Computed values

Calculations on Se_O in scheelite-type calcium molybdate (1 in every 16 substituted) with HSE06 yield a cell length a of 5.464 Å, a length of lattice vector c of 11.75 Å, a mean dopant–nearest-neighbour distance of 2.295 Å and an atomic volume change ΔΩ/Ω0 of 10.80 %.
With PBEsol, we obtain for the Al2Ga3N3P2(11-20) surface (space group R3m, #160) (6.8-Å-thick slab) a calculated direct band gap of 0.988 eV.